{"compound": "B-doped rutile TiO2 with 1 B replacing Ti and 1 interstitial H per 16 formula units", "system": "most stable of the configurations tested, unstressed P1 structure, axes as in ideal rutile with a ≤ b", "method": "GGA-PBEsol", "remark": "not checked against measurements; the rutile cell can't hold a distortion that may lower it; undoped rutile TiO2 comes out much too soft; includes local shifts around the defects", "mean Ti polar displacement along the a axis [Å]": 0.003, "site-averaged Ti polar displacement δ_b [Å]": 0.037, "average polar displacement of Ti along c [Å]": 0.031}
{"compound": "bare β-Ga2O3(010)", "system": "intact adsorbed pyridine, coverage 0.73 per nm²", "method": "r²SCAN on r²SCAN+rVV10 geometries", "remark": "the surface is metastable, as it has a lower form", "ΔVL on adsorption with respect to the adsorbate-free substrate [eV]": -1.26}